clean a-InGaZnO₄ slab, surface Zn atom (bonded to 3 O, and to N of the adsorbate; 1.7 Å below the adsorbate-free surface's top heavy atom) beside intact adsorbed N2O, coverage 0.86 × 10¹⁴ cm⁻² by r2SCAN on r2SCAN+rVV10 geometries (remark: one small patch, and a learned potential made the glass) -> net Bader charge of the zinc atom in the ground state 1.31 e, Bader charge of Zn with the core hole (hole charge included) 1.91 e